crystal & system & functional & remark & thermochemical threshold energy at 0 K [eV] \\
\hline
gas-phase W(OH)3⁺ production via e⁻ + W(OH)4 → W(OH)3⁺ + OH + 2e⁻ & - & ωB97M-V//ωB97X-D3(BJ) & not checked against measurements & 10.66 \\
dissociative electron attachment to gas-phase PtCl producing Pt⁻ and Cl & - & B2GP-PLYP-D3(BJ)//ωB97X-D3(BJ) & not checked against measurements & 1.28 \\
the gas-phase dissociative ionization e⁻ + 1-C4H8 → C2H5 + C2H3⁺ + 2 e⁻ & parent molecule: 1-butene & ωB97M-V//ωB97X-D3(BJ) & - & 12.70 \\
gas-phase EI fragmentation FeH(CO)$_2$ + e⁻ → [Fe(CO)$_2$]⁺ + H + 2e⁻ & - & PBE0-D3(BJ)//ωB97X-D3(BJ) & not checked against measurements; a ground state's spin is unsure & 8.80 \\
gas-phase dissociative ionization e⁻ + TeMe(SiH3) → TeMe⁺ + SiH3 + 2 e⁻ & - & CCSD(T)//ωB97X-D3(BJ) & not checked against measurements & 10.89 \\
gas-phase dissociative electron attachment e⁻ + Zn(CH2Ph)Cl → ZnCl⁻ + CH2Ph & - & B2GP-PLYP-D3(BJ)//ωB97X-D3(BJ) & not checked against measurements; spin-contaminated & 0.65 \\
the gas-phase dissociative electron attachment e⁻ + SiClBr3 → SiClBr2 + Br⁻ & - & ωB97M-V//ωB97X-D3(BJ) & not checked against measurements & 0.57 \\
gas-phase ion-pair formation e⁻ + SbH2(SiMe3) → SbH(SiMe3)⁺ (rearranged) + H⁻ + e⁻ & - & ωB97M-V//ωB97X-D3(BJ) & not checked against measurements & 9.53 \\